| formula | space group | functional | result |
|---|---|---|---|
| NbHfS₄ | P2/m, no. 10 | r2SCAN+rVV10 | Fermi-level density of states 0.38 per eV per atom |
| V₄C₂AsS | P6̄m2, no. 187 | DFT (r2SCAN) | CIE L* 77; a* (CIELAB colour) -6; b* (CIELAB color) 10; C* 11 |
| Y₂La₂S₃ | C2/m, no. 12 | r2SCAN+rVV10 | principal EFG component V_zz at the La site 1.60 ×10²¹ V/m²; EFG asymmetry (La) 0.75; magnitude of C_Q(La) 7.98 MHz; highest zero-field quadrupole resonance frequency of the La nuclei 1.61 MHz; principal EFG component V_zz at the Y site -2.04 ×10²¹ V/m²; EFG asymmetry (Y) 0.39 |
| (NH4)2Nd2(CO3)(C2O4)3·2H2O | P-1 | r2SCAN+rVV10 | effective mass of electrons in the [011̄] direction 2.9 m_0; effective electron mass at 6° to the [011] direction 10 m_0 |